Sc3Sn (P63/mmc, #194) was studied in r2SCAN, where its crystallographic density Dx equals 4.62 g cm⁻³, its ΔE vs. competing phases equals -8 meV atom⁻¹, its cohesive energy per atom equals 4.33 eV/atom and its total DOS at the Fermi energy equals 0.48 per eV per atom.

HgGeS (P21/m, #11) was studied in r2SCAN+rVV10, where its crystallographic density Dx equals 6.96 g cm⁻³, its ΔE vs. competing phases equals 79 meV atom⁻¹ and its cohesive energy per atom equals 2.73 eV/atom.

Within r2SCAN+rVV10, Pt3Pb2Se2 (Cmcm) is found to have a crystallographic density Dx of 12.19 g cm⁻³, a ΔE vs. competing phases of -3 meV atom⁻¹, a cohesive energy per atom of 4.68 eV/atom and a total DOS at the Fermi energy of 0.20 per eV per atom.

Within r2SCAN, Ir4Si5 (P21/m) is found to have a crystallographic density Dx of 11.58 g cm⁻³, a ΔE vs. competing phases of -4 meV atom⁻¹, a cohesive energy per atom of 6.48 eV/atom and a total DOS at the Fermi energy of 0.14 per eV per atom.